First-principles data

CuAg (C2/m, no. 12), (001) facet, 4.3 Å film | DFT-PBEsol | surface formation energy 1.30 J/m^2
BN (F4̄3m, no. 216), (110) facet, 7.7 Å film | DFT-PBE | surface formation energy 2.76 J/m^2
TaAgS₃ (Cmcm, no. 63), (110) facet, 13.2 Å film | DFT-PBE | surface formation energy 0.75 J/m^2
W2MoSi6 (C222), (001) surface, 13.3 Å film | DFT-PBEsol (remark: doubtful: it includes the strain energy of another functional's geometry) | surface formation energy 2.25 J/m^2
pyrite-type PtP2 (Pa-3), (001) surface, 5.7 Å film | RPBE (remark: doubtful: it includes the strain energy of another functional's geometry) | surface formation energy 1.00 J/m^2
PdNiGaAl (P4mm), (110) surface, 4.2 Å film | PET-OMat-S (machine-learned potential) | surface formation energy 1.16 J/m^2
MnP-type NiGe, (010) facet, 3.4 Å film | DFT (LDA) (remark: doubtful: it includes the strain energy of another functional's geometry) | surface formation energy 1.66 J/m^2
Te₂GeO₆ (P2₁/c, no. 14), (010) facet, 13.8 Å film | PBE+D3 (remark: doubtful: it includes the strain energy of another functional's geometry) | surface formation energy 0.98 J/m^2
HfGeO₄ (I4₁/a, no. 88), (001) facet, 5.3 Å film | DFT (r2SCAN) (remark: doubtful: it includes the strain energy of another functional's geometry) | surface formation energy 1.19 J/m^2
Ni₂Pd₄Si₃ (Amm2, no. 38), (010) facet, 5.3 Å film | DFT (r2SCAN) | surface formation energy 1.98 J/m^2
tetragonal ZrO₂, (101) facet, 11.8 Å film | MACE-MPA-0 (machine-learned potential) | surface formation energy 0.93 J/m^2 [measured: ZrO2 (tetragonal, P42/nmc): mean surface energy 0.9 J/m² (nanostructure, surface enthalpy, nanocrystalline samples, area from XRD crystallite size, oxide melt solution calorimetry)]
Ge₃STe₂ (Cm, no. 8), (010) facet, 6.1 Å film | DFT-PBE (remark: doubtful: it includes the strain energy of another functional's geometry) | surface formation energy 0.32 J/m^2